Calculated properties

With B3LYP-D4/C-PCM, we obtain for the second TS of hydrolytic Si–O bond scission by H2O in aqueous Si(OSiH<sub>3</sub>)(OH)F-OSiH<sub>3</sub> (a molecular model of SiO<sub>2</sub>) (3 further explicit waters, in pure water, associative path; at this point: 3 H transfers) a length of the Si–O bond to the leaving group of 1.770 Å and a magnitude of the imaginary vibrational frequency of 606 cm^-1.

With B3LYP-D4/C-PCM, we obtain for the second transition state in the aqueous cleavage of the Si-O bond of Si(CH3)-O at a corner of the cage Si4O6, whose other corners bear H (a cluster model of a low-k organosilicate) by HF (3 further explicit waters, etchant at 1 mol/L, associative path; at this point: Si-O breaks and 2 H transfers) a length of the Si–O bond to the leaving group of 1.972 Å and a magnitude of the imaginary vibrational frequency of 427 cm^-1.

With ωB97X-D3(BJ), we obtain for the gas-phase reaction Si(OCH3)3(CH2CH2CH3) + Si(OH)(OSiH3)3 → Si(OCH3)2(CH2CH2CH3)(OSi(OSiH3)3) + CH3OH (second reactant: a molecular model of a lone silanol; surface modeled: silica) a r(Si–O) for the bond formed in the first product of 1.64 Å, a Si-O Mayer BO (bond formed, product 1) of 1.12, a Si Hirshfeld charge (reaction site, first product) of 0.53 e, a d(H–O) of the new bond in the second product of 0.96 Å and a Mayer bond order of the new H-O bond in the second product of 0.98.

With B3LYP-D4/C-PCM, we obtain for the first transition state for hydrolysis of the Si-O bond of the SiO<sub>2</sub> cluster model Si(OH)<sub>3</sub>-OSi(OH)<sub>3</sub> in aqueous solution (1 further explicit water, in pure water, associative path; at this point: Si-O forms) a length of the Si–O bond to the leaving group of 1.643 Å, a magnitude of the imaginary vibrational frequency of 137 cm^-1, a length of the partially formed Si-O bond of 2.290 Å and a bond angle between the attacking and departing groups of 79 °.